First-principles data

formula  symmetry  system  method  remark  isotropic part of the ¹²¹Sb hyperfine tensor [MHz]  anisotropic ¹²¹Sb hyperfine constant b (A∥ = a + 2b) [MHz]
rutile tin dioxide  P4_2/mnm  In(Sn)-Sb(Sn) pair, charge +1, spin 1/2, about Cs symmetry, nucleus: Sb with 6 O at 1.96 to 2.01 Å, part of the defect, 5.08 Å from the atom with the most spin  DD-PBE0 on HSE06 geometries  the isotropic part lacks core polarization  -0.18  0.14